DFT results

Task: estimate the HISS result for the sulfur vacancy with an added chlorine atom near the interface of amorphous Al2O3 deposited on monolayer MoS2 (1.5 Å into the monolayer MoS2 from interface 1) (remark: one site in one model; a broken-symmetry spin state; not checked against measurements).
Answer: binding energy (positive if bound) relative to a free Cl atom (charge -1 before and after) 2.48 eV and binding energy (positive if bound) relative to a free Cl atom (charge -2 before and after) 2.05 eV

Q: What does DFT-r2SCAN give for V_N + Cl near the Al2SiO5/GaN(0001) interface (1.5 Å into the GaN from interface 1, the Ga face, (0001), of GaN against Al2SiO5) (remark: one site in one model; the defect moves or rebonds away from this site; includes a wider rearrangement of the stack; not checked against measurements)?
A: The binding energy (positive if bound) relative to a free Cl atom (charge +2 before and after) is 2.11 eV, the binding energy (positive if bound) relative to a free Cl atom (Fermi level at the VBM of GaN) is 0.05 eV and the binding energy (positive if bound) relative to a free Cl atom (Fermi level at mid-gap of GaN) is 1.24 eV.

Q: What does DFT-r2SCAN give for an O vacancy with added Cl near the interface of amorphous SiO2 on β-Ga2O3(-201) (1.0 Å into the β-Ga2O3 from interface 1) (remark: one site in one model; not checked against measurements)?
A: The binding energy (positive if bound) relative to a free Cl atom (charge +1 before and after) is 4.33 eV, the binding energy (positive if bound) relative to a free Cl atom (Fermi level at the VBM of β-Ga2O3) is 1.31 eV, the binding energy (positive if bound) relative to a free Cl atom (Fermi level at mid-gap of β-Ga2O3) is 2.82 eV and the binding energy (positive if bound) relative to a free Cl atom (Fermi level at the CBM of β-Ga2O3) is 3.86 eV.

Task: estimate the DFT-r2SCAN result for a Ga dangling bond (backed by three N) with added Cl near the interface of Si3N4 on the polar faces of Al0.25Ga0.75N (0.6 Å into the Al0.25Ga0.75N from interface 1, the metal face, (0001), of Al0.25Ga0.75N against Si3N4) (remark: one site in one model; the defect moves or rebonds away from this site; the site was built around H, so may be tight; a lower structure may be missing; the passivant also bonds to other atoms; not checked against measurements).
Answer: binding energy (positive if bound) relative to a free Cl atom (Fermi level at the CBM of Al0.25Ga0.75N) 2.52 eV

Q: What does DFT-r2SCAN give for a Si dangling bond (backed by three Si) with added Cl near the interface of SiO2 on Si0.75Ge0.25(001) strained to Si (0.8 Å into the Si0.75Ge0.25 from interface 2) (remark: one site in one model; the site was built around H, so may be tight; a lower structure may be missing; not checked against measurements)?
A: The binding energy (positive if bound) relative to a free Cl atom (charge 0 before and after) is 3.44 eV, the binding energy (positive if bound) relative to a free Cl atom (Fermi level at the VBM of Si0.75Ge0.25) is 3.44 eV, the binding energy (positive if bound) relative to a free Cl atom (Fermi level at mid-gap of Si0.75Ge0.25) is 3.44 eV and the binding energy (positive if bound) relative to a free Cl atom (Fermi level at the CBM of Si0.75Ge0.25) is 3.31 eV.

Q: What does DFT-r2SCAN give for a Ge dangling bond (backed by three O) with added Cl near the interface of nitrided GeO2 on Ge(001) (5.1 Å into the amorphous GeO2 from interface 1) (remark: one site in one model; the defect moves or rebonds away from this site; the site was built around H, so may be tight; a lower structure may be missing; not checked against measurements)?
A: The binding energy (positive if bound) relative to a free Cl atom (Fermi level at the VBM of Ge) is 3.67 eV and the binding energy (positive if bound) relative to a free Cl atom (Fermi level at mid-gap of Ge) is 3.80 eV.